Q: What does SCAN give for monoclinic VNbCa3O8 (Cm, no. 8) (remark: doubtful: it includes the strain energy of another functional's geometry)?
A: The ΔE_mix vs. C2/m Ca3V2O8 and C2/m Ca3Nb2O8 is 15.13 meV atom⁻¹.